{"formula": "(101)-oriented alpha-cristobalite SiO2 with 4.9 Q3 Si-OH surface sites per nm²", "case": "band of the antisymmetric C-H stretch of CH2 bonded to two C (mixed with the C-H stretch of CH bonded to two C and Ir; 3 modes per cell) at the reacting site after the step O-H* + Ir(EtCp)(cod) → O-Ir(cod)* + EtCpH (cod = 1,5-cyclooctadiene), simulation cell of 1.6 nm²", "xc": "r2SCAN+rVV10", "remark": "not checked against measurements; the product may have lower forms", "out-of-plane IR intensity per cell [km/mol]": 12}
{"formula": "(0001)-oriented β-Si3N4 with 6.0 NH2 and 6.0 NH surface species per nm²", "case": "band of the scissor of NH2 bonded to Hf and Si (3 modes per cell) at the reacting site before the step N-HfCl3* + N2H4 → N-HfCl2(NHNH2)* + HCl (earlier: HfCl4 binds at N-H and loses Cl as HCl), simulation cell of 1.5 nm²", "xc": "r2SCAN+rVV10", "remark": "not checked against measurements", "out-of-plane IR intensity per cell [km/mol]": 31}